Simulation summary

DFT-r2SCAN predicts that an O vacancy with added S near the interface of amorphous SiO2 on amorphous InGaZnO4 (1.3 Å into the amorphous InGaZnO4 from interface 1) (remark: one site in one model; includes a wider rearrangement of the stack; not checked against measurements) has an energy gain on capture of a free S atom (positive if bound) without change of the charge state +1 of 3.37 eV.

DFT-r2SCAN gives an O vacancy with added S near the interface of SiO2 on Si3N4 (0.2 Å from interface 1 on the amorphous Si<sub>3</sub>N<sub>4</sub> side) (remark: one site in one model; not checked against measurements) an energy gain on capture of a free S atom (positive if bound) without change of the charge state 0 of 4.40 eV, an energy gain on capture of a free S atom (positive if bound), Fermi level at the a-Si<sub>3</sub>N<sub>4</sub> valence band maximum of 4.40 eV and a binding energy with respect to atomic S (positive = exothermic binding) at E<sub>F</sub> = E<sub>V</sub> + E<sub>g</sub>/2 of amorphous Si<sub>3</sub>N<sub>4</sub> of 4.40 eV.